Task: estimate the LDA result for TaRuO4 (space group Cmmm, #65).
Answer: calculated bandgap energy 0.0 eV

Task: estimate the r2SCAN result for ordered Hf0.25Zr0.75O2 (space group P-4m2, #115).
Answer: calculated bandgap energy 4.7 eV

Q: What does r2SCAN give for ordered WS1.25Te0.75 (space group Pm, #6) (remark: doubtful: it includes the strain energy of another functional's geometry)?
A: The E_f is -0.5 eV per atom.

Q: What does PET-OMAD-S (machine-learned potential) give for Mg2AsI (space group R3m) (-3% biaxial strain in the (0001) plane)?
A: The lowest zone-centre optic mode frequency (negative when imaginary) is 35.05 cm⁻¹.

Q: What does PBE+D3(BJ) give for ordered MoS1.5Se0.5 (space group P2_1/m, #11) (remark: doubtful)?
A: The electron band mass is 0.84 mₑ.

Q: What does TPSS give for ordered AlP0.5As0.5 (space group F-43m, #216) (remark: doubtful: it includes the strain energy of another functional's geometry)?
A: The total-energy difference E − E(ordered R3m) is -0.009 meV/atom.

Q: What does revPBE give for InGa3As2Sb2 (space group Pm, #6) (remark: doubtful)?
A: The density of states N(E) averaged over approximately EF ± 0.2 eV is 0.060 states/eV per atom.

Task: estimate the optB88-vdW result for W4S3Se2Te3 (space group Pm, #6) (+1.5% biaxial strain in the (001) plane).
Answer: cell volume per atom 24 Å³ per atom

Q: What does GFN1-xTB (tight binding) give for Pb6SeTe5 (space group P-3m1, #164) (-1% uniaxial strain along [11-20])?
A: The cell volume per atom is 29 Å³ per atom.

Task: estimate the PBEsol result for Al5C3N (space group P63/mmc) (+2% uniaxial strain along [0001], other dimensions held).
Answer: hole effective mass (harmonic mean over directions) 0.680 mₑ, E(ε) − E(0) 4.269 meV/atom and σ (uniaxial, tension positive) 6.063 GPa

Q: What does MACE-MPA-0 (machine-learned potential) give for BaSrHfZrO6 (space group F-43m, #216)?
A: The cell volume per atom is 15 Å³ per atom.

Task: estimate the rev-vdW-DF2 result for HfTiVN3 (space group I4mm, #107) (+2.4% biaxial strain in the (001) plane).
Answer: density of states N(E) averaged over approximately EF ± 0.2 eV 0.592 states/eV per atom

Q: What does rigid-ion Morse (force field) give for MgZnSi2O6 (space group R3) (+1% biaxial strain in the (10-10) plane)?
A: The E(ε) − E(0) is 1.988 meV/atom and the average in-plane stress (σxx + σyy)/2 (tensile > 0) is 3.320 GPa.

Task: estimate the MACE-MPA-0 (machine-learned potential) result for ordered Hf0.5Ti0.5S2 (space group P-4m2, #115).
Answer: cell volume per atom 19 Å³ per atom

Q: What does revPBE give for V3CrO8 (space group Cmmm, #65) (+1.5% biaxial strain in the (001) plane, other dimensions held)?
A: The net spin moment is 0.4 μB/atom.

Task: estimate the rSCAN result for Sr2SnTiO6 (space group Fm-3m, #225).
Answer: calculated bandgap energy 3.5 eV